| formula | system | method | remark | initial-state Si 2p binding-energy shift (relative to the mean line inside the Si0.75Ge0.25) [eV] |
|---|---|---|---|---|
| film of SiO2 on (001) Si0.75Ge0.25 fully strained to Si | model's only Si atom bonded to three O and one Ge in the Si0.75Ge0.25 in a stack | PBEsol on HSE06 geometries | atoms' shifts narrowly missed their lab check; one small model of the interface; the alloy is an ordered stand-in; the frozen core made Si's shifts 12% too large in test molecules | 1.68 |